Calculated properties

With r²SCAN, we obtain for GdIr3B2 (P6/mmm) a D(E_F) with spin-orbit interaction of 0.14 per eV per atom.